Calculated properties

[HISS] Be₂PN₃ in Cmc2₁, P = 10 GPa: calculated Eg^dir = 7.194 eV